Simulation summary

| Compound | Symmetry | Theory | Result |
|---|---|---|---|
| Fr2LiEuI6 | Fm-3m, cubic | r2SCAN+rVV10 | states at Fermi level with spin-orbit coupling 0.62 per eV per atom |
| Zr8ZnSn2 | C2/m | r2SCAN meta-GGA | states at Fermi level with spin-orbit coupling 1.12 per eV per atom |
| Pd8GaSn2 | Immm, orthorhombic | r2SCAN meta-GGA | states at Fermi level with spin-orbit coupling 0.36 per eV per atom |
| ScHf5N3 | C2/m, monoclinic | r2SCAN meta-GGA | states at Fermi level with spin-orbit coupling 0.37 per eV per atom; cohesive energy with spin-orbit coupling 6.73 eV/atom |
| CaAu6Al3 | P1, triclinic | r2SCAN meta-GGA | states at Fermi level with spin-orbit coupling 0.34 per eV per atom |
| Ba6Ca2RuIr3O18 | Cm, monoclinic | r2SCAN meta-GGA | states at Fermi level with spin-orbit coupling 0.34 per eV per atom |
| Li4RhAgSn2 | P-4m2, tetragonal | r2SCAN meta-GGA | states at Fermi level with spin-orbit coupling 0.35 per eV per atom |
| Sc3PtN | Pnma, orthorhombic | r2SCAN meta-GGA | states at Fermi level with spin-orbit coupling 0.81 per eV per atom; cohesive energy with spin-orbit coupling 5.88 eV/atom |
| Hf2CuAl3 | Cm, monoclinic | r2SCAN meta-GGA | states at Fermi level with spin-orbit coupling 0.35 per eV per atom; cohesive energy with spin-orbit coupling 4.90 eV/atom |
| TiPd2CuAu | P21/m, monoclinic | r2SCAN meta-GGA | states at Fermi level with spin-orbit coupling 0.59 per eV per atom |
| Pd3Au2Al4 | C2/m, monoclinic | r2SCAN meta-GGA | states at Fermi level with spin-orbit coupling 0.23 per eV per atom |
| KPtCl6 | C2/c, monoclinic | r2SCAN+rVV10 | states at Fermi level with spin-orbit coupling 0.65 per eV per atom; cohesive energy with spin-orbit coupling 2.80 eV/atom |
| Sr6SbSe4 | Cmcm, orthorhombic | r2SCAN+rVV10 | states at Fermi level with spin-orbit coupling 0.02 per eV per atom |
| MgRhBi | F-43m, cubic | r2SCAN meta-GGA | states at Fermi level with spin-orbit coupling 0.62 per eV per atom |
| Ni2Rh2Ir | R-3m, rhombohedral | r2SCAN meta-GGA | states at Fermi level with spin-orbit coupling 1.20 per eV per atom; cohesive energy with spin-orbit coupling 5.16 eV/atom |
| Pd8Pt2Al | C2/m, monoclinic | r2SCAN meta-GGA | states at Fermi level with spin-orbit coupling 1.15 per eV per atom |
| Ba4CaLa3Te8 | R-3m, rhombohedral | r2SCAN+rVV10 | states at Fermi level with spin-orbit coupling 0.42 per eV per atom |
| BaMgAuAl2 | Imm2 | r2SCAN meta-GGA | states at Fermi level with spin-orbit coupling 0.51 per eV per atom |
| V2MoPt8 | C2/m | r2SCAN meta-GGA | states at Fermi level with spin-orbit coupling 0.73 per eV per atom |
| La4CuTe3 | P2/c | r2SCAN+rVV10 | states at Fermi level with spin-orbit coupling 0.67 per eV per atom |
| ScAu2In2 | Pmmn | r2SCAN meta-GGA | states at Fermi level with spin-orbit coupling 0.27 per eV per atom |
| TiTa4Fe5 | P4/mmm, tetragonal | r2SCAN meta-GGA | states at Fermi level with spin-orbit coupling 0.60 per eV per atom; cohesive energy with spin-orbit coupling 5.86 eV/atom |
| ordered CuSb0.5As0.5 | Amm2, orthorhombic | r2SCAN meta-GGA | states at Fermi level with spin-orbit coupling 0.35 per eV per atom |
| SrCu4Sn2 | I4/mcm, tetragonal | r2SCAN meta-GGA | states at Fermi level with spin-orbit coupling 0.29 per eV per atom |
| Ni6Ge2Sb | P-62m, hexagonal | r2SCAN meta-GGA | states at Fermi level with spin-orbit coupling 0.32 per eV per atom |
| Sr2Rh4PdSb3 | P-4m2, tetragonal | r2SCAN meta-GGA | states at Fermi level with spin-orbit coupling 0.78 per eV per atom |
| TaMo7 | Immm | r2SCAN meta-GGA | states at Fermi level with spin-orbit coupling 0.47 per eV per atom |
| Y2ScCBi | P4/mmm | r2SCAN meta-GGA | states at Fermi level with spin-orbit coupling 0.61 per eV per atom |
| WNi4Ru | Cmmm, orthorhombic | r2SCAN meta-GGA | states at Fermi level with spin-orbit coupling 0.94 per eV per atom; cohesive energy with spin-orbit coupling 5.31 eV/atom |
| Sr3Rh2Sn7 | Cmmm, orthorhombic | r2SCAN meta-GGA | states at Fermi level with spin-orbit coupling 0.52 per eV per atom |
| ordered CaPt2Ga1.5Al0.5 | P-4m2, tetragonal | r2SCAN meta-GGA | states at Fermi level with spin-orbit coupling 0.40 per eV per atom |
| Y3RuBi | P21/m, monoclinic | r2SCAN+rVV10 | states at Fermi level with spin-orbit coupling 0.57 per eV per atom |